Simulation summary

- orthorhombic silicon disulfide, +1.2% uniaxial strain along [100]: PBE+D3(BJ) longest S bond length in the first coordination shell 2.142 Å, mean ε_trans -0.473 %